Q: What does PBEsol on r²SCAN+rVV10 geometries give for a free-standing (001) film of 6 cation layers cut from monoclinic (P21/c) HfO2 (2×1 cell, bare, doped with 1 Ta for Hf and 1 N for O per 53 Å² cell, dopants in the second cation layer) (remark: not checked against measurements)?
A: The solution energy (taking up monoclinic TaON and giving off monoclinic HfO2) is 0.436 eV per Ta and the change on doping in the vacuum-level step (face near the dopants minus far face) is -0.21 eV.